First-principles data

Compound & Space group & System & Functional & Remark & Be site-projected magnetic moment inside the PAW augmentation sphere, defect charge 0 [Bohr magnetons] \\
\hline
alpha-quartz SiO2 & P3221 & Be on Si's site & r2SCAN & the spin is unsure; this charge state isn't settled & -0.03 \\